Computed values

formula	space group	theory	result
trigonal V2InK3O8	P-3m1, No. 164	r2SCAN meta-GGA	magnitude of e²qQ/h at the V site 3.89 MHz; highest nuclear quadrupole resonance frequency of vanadium 0.833 MHz
Ba2Ru2P2N	C2/m	r2SCAN meta-GGA	magnitude of e²qQ/h at the N site 0.828 MHz; highest nuclear quadrupole resonance frequency of nitrogen 0.730 MHz